Simulation summary

## TaCa₃N₃ (Cmcm), (001) surface plane, 7.6 Å thin film
N12 results
electron affinity: 2.63 eV

## AlIrRuMo₅ (Pmm2), Mo_Ru[0] defect, 32-atom supercell
rev-vdW-DF2 results
density of states within about 0.4 eV of the Fermi level: 0.667 states/eV per atom

## Cu₅AgCo (R3m), (112̄0) surface plane, 6.5 Å thin film
GGA-PBEsol results
magnetic moment: 0.24 μB per atom

## In₂ScSe₄ (R3̄m), freestanding sheet, 1-layer
r2SCAN+D3(BJ) results
work function: 3.90 eV